First-principles data

Formula, Space group, Theory, Ideal solar cell efficiency for a 0.5 μm thick absorber with direct absorption only [%]
C₁₄H₁₂FNO₂, "Pc, #7", r2SCAN+rVV10 shifted to the HSE06 gap, 0.6
Cs3U2SCl10, I4/mmm, r2SCAN+U shifted to the HSE06 gap, 16.0
KCuRuF₆, "C2, #5", r2SCAN shifted to the HSE06 gap, 8.9
K₄GdNp₃O₁₂, "Im3̄m, #229", r2SCAN shifted to the HSE06 gap, 6.4